DFT results

With PBEsol, we obtain for ScNbB4 [P6/mmm] (remark: without LO-TO splitting) a highest-frequency Γ mode without LO–TO splitting of 831 cm^-1.

Calculations on LuTlNi6O8 [Pm-3] with r²SCAN yield a maximum site-projected spin moment of 1.050 μB.

With LDA, we obtain for a sheet of W2S3Se (remark: doubtful) an IP of 5.99 eV.

Calculations on AlBN2 [Cm] (biaxial ε∥ = -1%, (001) plane) with PBE yield a wavenumber of the lowest-lying optical phonon at the Brillouin zone centre (negative if imaginary) of 134.6 cm^-1, a direction-averaged optical dielectric constant of 5.129 and a n∞ (orientational average) of 2.265.